Calculated properties

Calculations on the aqueous species Au(C2H5NO2)(OH)(H2O)2²⁺ (square planar, singlet, ligand bound by 1 amine N, protonated at carboxyl O; ligand, in any protonation state: glycinate) with ωB97M-V/SMD//B3LYP-D4 with no outer waters yield a Wiberg bond order from Au to the ligand's amine N of 0.51, a Wiberg bond order from Au to hydroxide of 0.63, a lowest Wiberg bond order from Au to water of 0.27 and a highest Wiberg bond order from Au to water of 0.29.